First-principles data

| Compound | Space group | Method | net spin moment [μB/atom] |
|---|---|---|---|
| ZrTi$_{4}$Co | P4/mmm, tetragonal | DFT (PBEsol) | 0.04 |